1. trigonal HfSb₂O₆ in P3: r2SCAN+rVV10 average volume per atom 13.4 Å³ per atom
2. La2MgSnO6 in P21/c: PBE0 PBE0 band gap 6.52 eV
3. monoclinic CaAlSiN₃ in Cc: r2SCAN, for one domain at 0 K absolute value of the piezoelectric charge constant d33 along the c axis 1.7 pC/N
4. rhombohedral BaSn₂I₆ in R-3m: r2SCAN+rVV10 formation energy -0.98 eV per atom